Computed values

Compound, Symmetry, Method, Remark, RbCrS2–RbCrTe2 mixing energy (R3m endmembers as reference) [meV/atom]
RbCrTeS, Cm, WC, doubtful: it includes the strain energy of another functional's geometry, 60.64